| compound | space group | functional | remark | enthalpy of mixing ΔH_mix from the Fmm2 end members WGeSi and MoGeSi [meV atom⁻¹] |
|---|---|---|---|---|
| Mo₅WGe₆Si₆ | Amm2 | N12 | doubtful: it includes the strain energy of another functional's geometry | -1.132 |